Computed values

## CeNa8Si6O18 (space group R-3m), mobile holes (h⁺)
HSE06 with spin–orbit coupling results
remark: The holes are so heavy that they may hop rather than move in bands, which the calculation assumes
peak τ-scaled power factor σS²/τ at 300 K: 6.9 ×10¹⁰ W/(m K² s)
peak τ-scaled power factor σS²/τ at 600 K: 9.1 ×10¹⁰ W/(m K² s)
peak τ-scaled power factor σS²/τ at 900 K: 9.1 ×10¹⁰ W/(m K² s)

## CdAg2GeTe2Se2 (space group Fmm2)
r2SCAN+rVV10 results
average second-order on-site IFC of Ag atoms: 55 N/m
average second-order on-site IFC of Cd atoms: 69 N/m
average second-order on-site IFC of Ge atoms: 169 N/m
average second-order on-site IFC of Te atoms: 115 N/m
average second-order on-site IFC of Se atoms: 114 N/m

## suzukiite (VBaSi2O7), T = 600 K
r2SCAN+U results
upper cut-off frequency enclosing 50% of the integrated spectral thermal conductivity κ(ω): 68 cm⁻¹
upper cut-off frequency enclosing 90% of the integrated spectral thermal conductivity κ(ω): 418 cm⁻¹

## RhInSr3O6 (space group R-3c)
r2SCAN meta-GGA results
percent expansion of the a axis for 1% volume expansion: 0.37
percent c-axis strain at 1% volumetric strain: 0.26

## BaSbO4B (space group Pnma)
r2SCAN meta-GGA results
vibrational contribution to the free energy at 50 K: 77 meV atom⁻¹
vibrational contribution to the free energy at 100 K: 74 meV atom⁻¹
vibrational contribution to the free energy at 200 K: 62 meV atom⁻¹
vibrational contribution to the free energy at 298 K: 41 meV atom⁻¹
vibrational contribution to the free energy at 600 K: -55 meV atom⁻¹
vibrational contribution to the free energy at 1000 K: -235 meV atom⁻¹

## Bi4GeSe7 (space group P-3m1), electrons in the conduction band
HSE06 with spin–orbit coupling results
thermopower S with 1e+18 carriers/cm³ at 300 K: -260 μV K⁻¹
thermopower S with 1e+19 carriers/cm³ at 300 K: -108 μV K⁻¹
thermopower S with 1e+20 carriers/cm³ at 300 K: -34 μV K⁻¹

## PaKAs2 (space group R-3m), T = 600 K
r2SCAN+rVV10 results
median mean free path (MFP) of heat-conducting phonons: 20 nm
median group velocity of heat-carrying phonons: 1.9 km s⁻¹
median τ of heat-carrying phonons: 9.7 ps

## silver lanthanum double molybdate (LaAgMo2O8) (space group I-4), T = 300 K
r2SCAN meta-GGA results
a-axis lattice thermal conductivity of a single 100 nm grain: 1.5 W/(m K)
intragranular κ_lat along the b axis (grain size 100 nm): 1.5 W/(m K)
c-axis lattice thermal conductivity of a single 100 nm grain: 1.4 W/(m K)

## CdCu2GeSe2S2 (space group C2)
r2SCAN with spin–orbit coupling results
remark: The undoped crystal's own electrons and holes change the coefficient by 10 μV/K or more up to 10¹⁸ per cm³ at 600 K and up to 10¹⁹ at 900 K, and the second set's often at heavier doping and lower temperature too. Those values, of which some even have their sign reversed, hang on the gap, and on giving electrons and holes the same relaxation time. r2SCAN usually makes a gap too narrow. HSE06 gives these bands a gap of 1.18 eV
intrinsic thermopower at 300 K: -540 μV K⁻¹
intrinsic thermopower at 600 K: -250 μV K⁻¹
intrinsic thermopower at 900 K: -160 μV K⁻¹

## Y3NdS6 (space group P2_1/m)
HSE06 hybrid DFT results
optical dielectric constant: 5.96
optical refractive index: 2.44
optical anisotropy Δn: 0.042
optical reflectivity at photon energies below E_g: 0.175
electronic polarizability: 35.4 Å³ per formula unit

## ZnSO4·H2O (space group C2/c)
r2SCAN meta-GGA results
maximum phonon frequency: 3379 cm⁻¹
highest zone-center longitudinal optical phonon frequency: 3377 cm⁻¹
phonon band centre: 750 cm⁻¹
T_D derived from the average phonon frequency: 1438 K
width of the largest phonon bandgap: 1685 cm⁻¹
vibrational energy at 0 K: 139.4 meV atom⁻¹

## GeRuTe (space group P2_1/c), T = 300 K
r2SCAN meta-GGA results
lattice heat conductivity: 14 W/(m K)
k_L (no isotope scattering): 15 W/(m K)
lattice contribution to the thermal conductivity with 100 nm grains: 7.9 W/(m K)
phonon thermal diffusivity D_ph: 6.7 mm²/s
volumetric heat capacity at constant volume: 2.01 MJ/(m³ K)
C_v-weighted anharmonic phonon linewidth as % of frequency: 0.39

## ordered SiSe0.5S1.5 (space group Cm)
r2SCAN+rVV10 results
specific heat at constant volume at 298 K: 0.535 J g⁻¹ K⁻¹

## YLa3S6 (space group R-3)
r2SCAN+rVV10 results
La root mean square displacement (1D RMSD) at 298 K: 0.099 Å
Y root mean square displacement (1D RMSD) at 298 K: 0.098 Å
S root mean square displacement (1D RMSD) at 298 K: 0.110 Å

## MoAl2O6 (space group P4_2/mnm)
r2SCAN meta-GGA results
maximum phonon frequency: 873 cm⁻¹
phonon band centre: 446 cm⁻¹
T_D derived from the average phonon frequency: 855 K
width of the largest phonon bandgap: 0 cm⁻¹
vibrational energy at 0 K: 82.9 meV atom⁻¹
specific heat at constant volume at 298 K: 0.624 J g⁻¹ K⁻¹

## Ca5V3O12F (space group P-1)
HSE06 hybrid DFT results
optical dielectric constant: 3.24
optical refractive index: 1.80
optical anisotropy Δn: 0.023
optical reflectivity at photon energies below E_g: 0.082
electronic polarizability: 28.8 Å³ per formula unit